Computed values

| Compound | Symmetry | System | Functional | Remark | Surface energy [J/m²] |
|---|---|---|---|---|---|
| WPtNi$_{2}$ | I$\bar{4}$m2 | (100) slab, 5.5 Å thick layer | vdW-DF-C09 | doubtful: it includes the strain energy of another functional's geometry | 3.45 |
| NbAu$_{2}$Zn$_{3}$ | P4/mmm | (101) slab, 11.1 Å thick layer | SOGGA | doubtful: it includes the strain energy of another functional's geometry | 1.64 |
| D03 Ta$_{3}$W | Fm$\bar{3}$m | (110) slab, 4.6 Å thick layer | HSE12 | doubtful: it includes the strain energy of another functional's geometry | 2.97 |
| YAu$_{3}$Ga$_{2}$ | C2/m | (100) slab, 15.2 Å thick layer | DFT-LDA | doubtful: it includes the strain energy of another functional's geometry | 1.45 |